{"compound": "Cu on GaAs(001)", "method": "r2SCAN with HSE06 band edges", "remark": "this method failed a lab check: a barrier's change between two contacts on one III–V crystal; this method failed a lab check: a barrier's change between two nitrides or other such compounds on Si or Ge", "electron injection barrier [eV]": 0.703, "hole injection barrier [eV]": 0.522, "measured": "Cu on GaAs: Schottky barrier for electrons 0.82 eV (300 K, vacuum cleaved, photoresponse), Schottky barrier for holes 0.45 eV (single crystal, (100) face, p-type, I-V)"}